Computed values

HfO<sub>2</sub>/SiO<sub>2</sub> gate stack on Si(110), Hf atom (bonded to 6 O at 1.97 to 2.26 Å; bonded to the added O; 0.3 Å into the amorphous SiO2 from the SiO2/HfO2 interface nearest the channel's lower face) at interstitial O (charge -2; 0.8 Å into the amorphous HfO2 from the SiO2/HfO2 interface nearest the channel's lower face) in a stack by HSE06 ΔSCF (remark: atoms' shifts narrowly missed their lab check; one small model of the interface; includes a wider rearrangement of the stack; a final state kept from drawing electrons into an empty level; the frozen core made Hf's shifts 21% too large in test molecules; includes this model's interface dipole) => Hf 4f core-electron binding energy shift (ΔCEBE), zeroed at the interior average of the amorphous HfO<sub>2</sub> film without the defect -0.30 eV
a-HfO<sub>2</sub> on a-SiO<sub>2</sub> (model 2), Hf atom (bonded to 6 O at 1.97 to 2.15 Å; 4.0 Å into the amorphous HfO2 from the interface) in a stack by r2SCAN ΔSCF on HSE06 geometries (remark: atoms' shifts narrowly missed their lab check; one small model of the interface; the frozen core made Hf's shifts 21% too large in test molecules) => ΔE<sub>B</sub>(Hf 4f) referenced to the average line position inside the a-HfO<sub>2</sub> layer -0.32 eV
a-HfO<sub>2</sub>/a-In<sub>3</sub>GaZn<sub>2</sub>O<sub>8</sub> stack, Hf atom (bonded to 5 O at 1.93 to 2.11 Å; 4.5 Å from the defect's centre; 1.5 Å into the amorphous HfO2 from the interface) at an O vacancy with added H (charge +1; 0.4 Å into the amorphous HfO2 from the interface) in a stack by PBEsol ΔSCF on HSE06 geometries (remark: atoms' shifts narrowly missed their lab check; one small model of the interface; atoms move off their sites; the passivant doesn't stay bonded at the defect; the frozen core made Hf's shifts 21% too large in test molecules) => ΔE<sub>B</sub>(Hf 4f) relative to the same atom in the defect-free system 0.27 eV, Hf 4f initial-state shift referenced to the same atom without the defect 0.40 eV, Hf 4f ΔBE, final-state part (with defect minus without, same atom) -0.13 eV
monoclinic ordered Hf<sub>0.5</sub>Zr<sub>0.5</sub>O<sub>2</sub> (Pc, monoclinic), V<sub>O</sub>–Mg<sub>Hf</sub> center, polar orthorhombic phase, Hf and Zr in alternate (001) planes, charge 0, on the O site with 2 Hf at 2.04 to 2.13 Å and 1 Zr at 2.17 Å, atom: Hf with 6 O at 2.00 to 2.23 Å, 2.4 Å from the defect by r2SCAN ΔSCF (remark: such values missed their lab check, which had only other elements; the frozen core may make Hf's shifts 10 to 20% too large) => Hf 4f core-level shift (CLS) referenced to the ideal bulk crystal 0.01 eV, initial-state Hf 4f binding-energy shift with respect to the pristine crystal -0.01 eV, core-hole screening component of the hafnium 4f XPS chemical shift vs. the defect-free crystal 0.02 eV
amorphous HfO2 between TiN(001) electrodes with 5.2 more O per nm², Hf atom (bonded to 7 O at 2.09 to 2.23 Å and 1 N at 2.66 Å; 2.6 Å into the amorphous HfO2 from the electrode's outer plane) in a stack by LAK ΔSCF on r2SCAN geometries (remark: atoms' shifts narrowly missed their lab check; one small model of the interface; the stack has a lower, rebuilt form; the shift's zero is unsure by a few tenths of an eV; the frozen core made Hf's shifts 21% too large in test molecules) => Hf 4f core-electron binding energy shift (ΔCEBE), zeroed at the mean for amorphous HfO<sub>2</sub> lying 3 to 5.5 Å from the metal -0.04 eV
monoclinic HfO<sub>2</sub> (P2<sub>1</sub>/c, monoclinic), In<sub>Hf</sub>–F<sub>O</sub> center, charge 0, on the O site with 3 Hf at 2.04 to 2.14 Å, atom: Hf with 6 O at 2.05 to 2.19 Å and 1 F at 2.15 Å, 2.1 Å from the defect by PBEsol ΔSCF on r2SCAN geometries (remark: such values missed their lab check, which had only other elements; the frozen core may make Hf's shifts 10 to 20% too large) => Hf 4f core-level shift (CLS) referenced to the ideal bulk crystal 0.30 eV
amorphous HfO2 on amorphous Al2O3, Hf atom (bonded to 5 O at 2.02 to 2.46 Å and 1 Hf at 3.43 Å; 1.7 Å from the defect's centre; 4.4 Å into the amorphous HfO2 from the interface) at an O vacancy (charge 0; 3.1 Å into the amorphous HfO2 from the interface) in a stack by r2SCAN ΔSCF on HSE06 geometries (remark: atoms' shifts narrowly missed their lab check; one small model of the interface; the frozen core made Hf's shifts 21% too large in test molecules) => ΔE<sub>B</sub>(Hf 4f) relative to the same atom in the defect-free system -0.42 eV
orthorhombic Hf<sub>0.5</sub>Zr<sub>0.5</sub>O<sub>2</sub>(100) film on an amorphous SiO<sub>2</sub> substrate, Hf atom (bonded to 7 O at 1.93 to 2.26 Å; 2.7 Å from the defect's centre; 1.3 Å into the orthorhombic Hf0.5Zr0.5O2 from the interface) at interstitial H (charge +1; 4.0 Å into the orthorhombic Hf0.5Zr0.5O2 from the interface) in a stack by HSE06 ΔSCF (remark: atoms' shifts narrowly missed their lab check; one small model of the interface; the alloy is an ordered stand-in; the frozen core made Hf's shifts 21% too large in test molecules) => ΔE<sub>B</sub>(Hf 4f) relative to the same atom in the defect-free system 0.26 eV
HfO<sub>2</sub> on the In-terminated InP(001) surface, Hf atom (bonded to 8 O at 2.03 to 2.78 Å; 3.4 Å into the amorphous HfO2 from the interface) in a stack by HSE06 ΔSCF (remark: atoms' shifts narrowly missed their lab check; one small model of the interface; the frozen core made Hf's shifts 21% too large in test molecules) => ΔE<sub>B</sub>(Hf 4f) referenced to the average line position inside the a-HfO<sub>2</sub> layer -0.06 eV
HfO<sub>2</sub>/Si(001), Hf atom (bonded to 7 O at 2.05 to 2.25 Å; 5.9 Å into the amorphous HfO2 from the interface) in a stack by HSE06 ΔSCF (remark: atoms' shifts narrowly missed their lab check; one small model of the interface; the frozen core made Hf's shifts 21% too large in test molecules) => ΔE<sub>B</sub>(Hf 4f) referenced to the average line position inside the a-HfO<sub>2</sub> layer 0.06 eV
amorphous HfO2 between Pt(111) electrodes, Hf atom (bonded to 6 O at 2.04 to 2.16 Å; 2.9 Å into the amorphous HfO2 from the electrode's outer plane) in a stack by LAK ΔSCF on r2SCAN geometries (remark: atoms' shifts narrowly missed their lab check; one small model of the interface; the stack has a lower, rebuilt form; the shift's zero is unsure by a few tenths of an eV; the frozen core made Hf's shifts 21% too large in test molecules) => Hf 4f core-electron binding energy shift (ΔCEBE), zeroed at the mean for amorphous HfO<sub>2</sub> lying 3 to 5.5 Å from the metal -0.62 eV
amorphous HfO<sub>2</sub>/monolayer WS<sub>2</sub> stack, Hf atom (bonded to 8 O at 2.06 to 2.30 Å; 5.7 Å into the amorphous HfO2 from the interface) in a stack by HSE06 ΔSCF on HSE06+D3(BJ) geometries (remark: atoms' shifts narrowly missed their lab check; one small model of the interface; the frozen core made Hf's shifts 21% too large in test molecules) => ΔE<sub>B</sub>(Hf 4f) referenced to the average line position inside the a-HfO<sub>2</sub> layer 0.03 eV
HfO2 on Ge(001), Hf atom (bonded to 7 O at 2.06 to 2.23 Å; 5.6 Å into the amorphous HfO2 from the interface) in a stack by HSE06 ΔSCF (remark: atoms' shifts narrowly missed their lab check; one small model of the interface; the frozen core made Hf's shifts 21% too large in test molecules) => ΔE<sub>B</sub>(Hf 4f) referenced to the average line position inside the a-HfO<sub>2</sub> layer 0.03 eV